formula & functional & remark & result \\
\hline
amorphous Si₀.₆₇B₀.₁₉Al₀.₀₈Ca₀.₀₆Ox & r2SCAN+rVV10 & a learned potential made the glass & density ρ 2.346 g/cc; modulus of elasticity in tension 64.7 GPa; average cation coordination number 3.94; average bond length 1.668 Å; formation energy E_f -2.93 eV/atom \\
amorphous aluminum silicon yttrium oxynitride (Al₀.₄Si₀.₄Y₀.₂O₁.₀₃₅N₀.₄₄₃) & r2SCAN+rVV10 & a learned potential made the glass & density ρ 3.461 g/cc; modulus of elasticity in tension 134 GPa; average cation coordination number 4.63; average bond length 1.925 Å; formation energy E_f -2.63 eV/atom \\
amorphous Ge18Te82 & r2SCAN+rVV10 & a learned potential made the glass & density ρ 5.471 g/cc; modulus of elasticity in tension 20.3 GPa; average number of nearest neighbors per atom 2.52; average bond length 2.732 Å; formation energy E_f 0.0839 eV/atom \\
amorphous Te₀.₅Sb₀.₃₅As₀.₁₅ & r2SCAN+rVV10 & a learned potential made the glass & density ρ 5.749 g/cc; modulus of elasticity in tension 21.5 GPa; average number of nearest neighbors per atom 2.71; average bond length 2.824 Å; formation energy E_f 0.0402 eV/atom \\